According to r2SCAN, Sc5Hf3 (space group Pmm2) has a calculated energy gap of 0.00 eV.
At the HSE06 level, CaNiGe (space group I41md) shows a calculated energy gap of 0.00 eV.